aqueous [SbCl2(OH)(H2O)], seesaw, singlet by B3LYP-D4/C-PCM with 12 explicit outer waters => average Sb–Cl bond length 2.526 Å, Sb–O(H) bond length (avg.) 2.000 Å, average antimony–water bond length 2.388 Å, number of solute–H···OH₂ hydrogen bonds to the outer waters 3, no. of H-bonds accepted from outer H₂O 4
[SbCl3(OH)]- (solvent: water), sawhorse geometry, spin singlet by B3LYP-D4/C-PCM with 12 explicit outer waters => average Sb–Cl bond length 2.601 Å, Sb–O(H) bond length (avg.) 2.011 Å, number of solute–H···OH₂ hydrogen bonds to the outer waters 1, no. of H-bonds accepted from outer H₂O 6